Crystal; Space group; System; Method; Remark; Result
Br1 Cl1 P2 Sr4; P2/m; -; r2SCAN meta-GGA; -; bulk modulus B 33 GPa
As1 Ba2 Pd6 Si1; R-3m; V_Ba⁰, supercell of 30 atoms; SCAN+rVV10; -; near-Fermi-level density of states (DOS, window half-width ≈ 0.4 eV) 0.329 states/eV per atom
Ge4 Ni1 Pt4 Ru1; Amm2; V_Pt⁰ (site 2 of 2), supercell of 30 atoms; DFT (PBEsol); -; near-Fermi-level density of states (DOS, window half-width ≈ 0.4 eV) 0.482 states/eV per atom
Fe1 Ru1 Ta6; C2/m; -; HSE06 hybrid DFT; -; near-Fermi-level density of states (DOS, window half-width ≈ 0.4 eV) 0.499 states/eV per atom
Sc4ZrRu5; P4/mmm; (110) surface, 6.8 Å film; r2SCAN+SOC; -; work function Φ 4.30 eV
Au6CuAl2; Fmmm; (001) surface, 18.6 Å film; HSE06 hybrid DFT; -; calculated band gap E_g 0.00 eV
Ba4 In1 Mg1; P4/mmm; V_Ba⁰ (4-fold site), supercell of 24 atoms; vdW-DF2; -; near-Fermi-level density of states (DOS, window half-width ≈ 0.4 eV) 1.175 states/eV per atom
Co1 Hf2 Ni6(001); C2/m; 17.8 Å thick; HSE06 hybrid DFT; -; net magnetization 0.38 Bohr magnetons per atom
Cd1 Pb2 Se3(10-10); P-3m1; 14.6 Å thick; PET-OMat-S (machine-learned potential); -; surface energy 0.28 J/m2
HfZr3Nb; P-1; (010) surface, 7.0 Å film; DFT (PBEsol); -; surface energy 1.69 J/m2
Al3 La1 Pt2; P6/mmm; Pt_Al⁰, 36-atom supercell, referenced to the pure elements; HSE06 hybrid DFT; doubtful: it includes the strain energy of another functional's geometry; E_form -0.44 eV
In2GaN3; P31m; neutral Ga vacancy, 36-atom cell; HLE17; doubtful; Im(ñ) at 193 nm 1.067